Computed values

formula & space group & system & method & remark & Fermi surface area summed over both spins [Å⁻²] & mean Fermi velocity [×10⁵ m/s] & density of states at the Fermi level [states/(eV atom)] \\
\hline
beta1-AlCu$_{3}$ & Fm$\bar{3}$m, no. 225 & - & TASK & not checked against measurements; the lattice has imaginary phonons at 295 K in one or more functionals & 42.3 & 13.2 & 0.240 \\
FeB-type SiTi & - & - & r²SCAN+SOC & not checked against measurements & 9.71 & 3.90 & 0.236 \\
NbRh$_{3}$ & P6$_{3}$/mmc, no. 194 & - & TASK & not checked against measurements & 34.3 & 5.68 & 0.590 \\
Ru$_{2}$Si$_{2}$Y & I4/mmm, no. 139 & - & DFT-PBEsol & not checked against measurements & 24.5 & 5.71 & 0.480 \\
B2 PdAl & Pm-3m & - & hybrid DFT (HSE06) & not checked against measurements & 37.8 & 13.1 & 0.255 \\
CuMg$_{2}$ & Fddd, no. 70 & a < b < c axis setting & RPBE & not checked against measurements & 22.9 & 9.32 & 0.310 \\
δ-Al$_{3}$Pd$_{2}$ & P$\bar{3}$m1, no. 164 & - & DFT-PBEsol & not checked against measurements & 21.6 & 9.86 & 0.236 \\
GaLi$_{2}$Pd & F$\bar{4}$3m, no. 216 & - & hybrid DFT (HSE06) & not checked against measurements & 37.3 & 11.0 & 0.305 \\